Simulation summary

r2SCAN meta-GGA run on tantalum sulfide (Ta2S3) (P6_322) finished: G = 81.1 GPa, tensile modulus = 197 GPa, Poisson's ratio ν = 0.22, mass density = 8.37 g cm⁻³, bulk modulus B = 116 GPa, universal elastic anisotropy index = 0.02
r2SCAN+U run on magnesium cobalt fluoride (Mg2CoF6) (R3) finished: μ_0M = 0.32 T
r2SCAN meta-GGA run on Ce-Pd-Ga compound Ce2PdGa10 (I4/mmm) finished: volume dependence of the magnetic moment, ∂ln m/∂ln V = 0.37, bulk modulus B = 79.7 GPa
r2SCAN+SOC run on lithium manganese hafnium sulfide (Li2MnHfS4) (P2/m) finished: magnetic anisotropy energy density = 0.11 MJ/m³, E_MAE = 0.096 meV per magnetic atom
r2SCAN meta-GGA run on Ti-V-Ga compound TiV4Ga (Cmmm) (remark: With all its spins parallel, the crystal lies 35 meV per spin above this order in r2SCAN, which is far less than in the model. So its spins don't follow the model, and none of these values can be relied on) finished: θ_CW = -1380 K
r2SCAN meta-GGA run on Cu-Au-Al compound Cu2AuAl2 (C2/m) finished: reflectivity (450 nm) = 62 %, reflectivity (550 nm) = 63 %, reflectivity (633 nm) = 66 %, reflectivity (650 nm) = 66 %
r2SCAN meta-GGA run on Pt-In-Ga compound Pt3In8Ga (Pm-3m) finished: minimum platinum–indium bond distance d_min = 2.78 Å, minimum indium–gallium bond distance d_min = 2.84 Å
r2SCAN shifted to the HSE06 gap run on melilite-type Ba2MgGe2O7 finished: refractive index for 589 nm light polarised normal to the c axis = 1.72, refractive index along the c axis at 589 nm = 1.76
r2SCAN meta-GGA run on YMn2C2 (Fddd) finished: interband ε_2 averaged over 800–2500 nm = 30
r2SCAN+rVV10 run on silver mercury chloride (Ag2HgCl4) (I-4) finished: minimum mercury–chlorine bond distance d_min = 2.54 Å, minimum silver–chlorine bond distance d_min = 2.60 Å
r2SCAN meta-GGA run on Sr-Au-Zn compound Sr2Au7Zn (P-4m2) finished: V_zz at the Sr nucleus = 4.39 ×10²¹ V/m², asymmetry parameter η of the Sr EFG tensor = 0.09, Sr quadrupolar coupling magnitude = 32.4 MHz, maximum strontium nuclear quadrupole resonance (NQR) frequency = 5.40 MHz, V_zz at the Zn nucleus = 0.95 ×10²¹ V/m², asymmetry parameter η of the Zn EFG tensor = 0.00
r2SCAN+U+rVV10 run on CoSb2S2O4F12 (P-1) finished: μ_0M = 0.11 T
HSE06 hybrid DFT run on C14H11Br2Cu2N5 (P-1) finished: computed minimum vertical gap between the valence and conduction bands = 1.55 eV, computed E_gap with SO coupling = 1.55 eV
r2SCAN meta-GGA run on FrRbTeF6 (P3) finished: energy above the convex hull = 3 meV/atom, mass density = 5.29 g cm⁻³, formation energy per atom including spin-orbit coupling = -2.620 eV per atom
r2SCAN meta-GGA run on Cm(OH)2Cl (P2_1/m) finished: largest on-site spin moment (sphere-integrated) = 6.49 μ_B
r2SCAN+SOC run on lithium platinum chloride (Li2PtCl4) (P4/mmm) finished: valence-band spin-splitting energy = 0.00 meV, valence-band spin-splitting constant = 0.00 eV Å, energy separation of the spin-split conduction bands = 0.00 meV, spin-splitting coefficient α_CB = 0.00 eV Å
r2SCAN meta-GGA run on YCoGe2 (Cmcm) finished: interband imaginary permittivity ε″ at 3 eV = 13, interband imaginary permittivity ε″ at 5 eV = 11
r2SCAN meta-GGA run on La-Mg-Rh compound LaMg3Rh (P2_1/m) finished: absorption cross section per particle volume (C_abs/V) for a small sphere immersed in water, 400 to 700 nm = 20 μm²/μm³, absorption cross section per particle volume (C_abs/V) for a small sphere immersed in water, 700 to 1350 nm = 4.4 μm²/μm³
r2SCAN meta-GGA run on FeNi9Al2 (P4/mmm) finished: interband imaginary permittivity ε″ at 0.5 eV = 38, interband imaginary permittivity ε″ at 0.75 eV = 58, interband imaginary permittivity ε″ at 1 eV = 65, interband imaginary permittivity ε″ at 1.25 eV = 51, interband imaginary permittivity ε″ at 1.5 eV = 40, interband imaginary permittivity ε″ at 2 eV = 29
r2SCAN shifted to the HSE06 gap run on NH4GdP4O12 (C2/c) finished: refractive index for 589 nm light polarised at an angle of 5° to the a-axis = 1.58, refractive index n_b at 589 nm = 1.58, refractive index approximately perpendicular to (001) at a wavelength of 589 nm = 1.61
r2SCAN meta-GGA run on barium gold tin silicide (BaAu2SnSi) (P4/nmm) (remark: metallic, and in good metals electrons carry most of the heat) finished: B/G = 2.44, longitudinal wave speed c_L = 3.50 km/s, sound velocity v_T (shear mode) = 1.80 km/s, Debye velocity = 2.02 km/s, θ_Debye = 209 K, amorphous limit of the lattice thermal conductivity = 0.48 W/(m K)
r2SCAN meta-GGA run on Ti2Pd3In2 (R-3m) finished: perceptual lightness L* = 77, CIE a* = 1, yellowness (b*) = 5, C* (CIELAB color) = 6
r2SCAN meta-GGA run on Pt-Ti-Al compound Pt2TiAl (I4/mmm) finished: Al quadrupolar coupling magnitude = 4.14 MHz, maximum aluminum nuclear quadrupole resonance (NQR) frequency = 1.24 MHz
r2SCAN meta-GGA run on Pd-Au-Sn compound Pd12Au3Sn (P4/mmm) finished: enthalpy of formation = -0.17 eV per atom